We ran DFT-PBE on Hf3Ta5C5 in No. 8 (remark: doubtful: it includes the strain energy of another functional's geometry) and found that its Hf8C5–Ta8C5 mixing energy (R-3m endmembers as reference) is -17.29 meV atom⁻¹. When HfTa7C5 in No. 160 is calculated with DFT-r2SCAN (remark: doubtful: it includes the strain energy of another functional's geometry), the Hf8C5–Ta8C5 mixing energy (R-3m endmembers as reference) is -8.465 meV atom⁻¹.